Simulation summary

Task: estimate the LDA result for Hf2ZrN2 (P2/m).
Answer: theoretical band gap Eg 0.00 eV